DFT results

GGA-PBE predicts that a neutral O interstitial in Zn2SSe (space group P3m1) (36-atom cell) has a largest shift of a host atom of 0.454 Å.

r2SCAN+D3(BJ)-ATM predicts that a dipotassium hexafluorotitanate(10-10) slab (space group P-3m1) (film 9.9 angstroms in thickness) has an electron affinity of 2.39 eV.

HSEsol predicts that TiSiC2 (space group P3m1) has a theoretical band gap of 1.63 eV.

HSE06@PBE predicts that a CdMg<sub>2</sub>O<sub>3</sub>(010) slab (space group Immm) (film 4.4 angstroms in thickness) has an ionization energy of 6.23 eV.